{"compound": "monoclinic AlAg", "space_group": "P21/m", "system": "O_i^{×} defect, supercell size: 32 atoms", "method": "SCAN+rVV10", "average DOS within approximately ±0.4 eV of the Fermi level [states/eV per atom]": 0.222}
{"compound": "CuAl2-type NiTa2", "system": "In_Ni defect, 1-in-8 replacement", "method": "DFT-PBEsol", "average DOS within approximately ±0.4 eV of the Fermi level [states/eV per atom]": 0.903}